Calculated properties

crystal, symmetry, functional, D(E) averaged from about 0.2 eV below to about 0.2 eV above EF [states/eV per atom]
KYAl8, C2/m, r²SCAN, 0.240
HfWTe4, P2/m, rev-vdW-DF2, 0.622